| formula | space group | case | theory | εs |
|---|---|---|---|---|
| orthorhombic Zn2MgSrF8 | No. 65 | +2.4% biaxial strain parallel to (001), zero out-of-plane strain | r²SCAN | 10.6 |
| wolframite-type scandium tantalate | - | -1% strain applied along the [010] axis | GGA-PBEsol | 23.7 |